Simulation summary

At the r2SCAN level, Li2CuPS4 (Pc) shows a mean distance between the phosphorus site and the 4 closest atoms of 2.057 Å. According to r2SCAN, ordered K0.5Rb2.5CuBr2 (C2/m) (constrained to the KRb5Au2Br4 lattice) (remark: doubtful) has an effective mass of electrons of 0.77 m_0.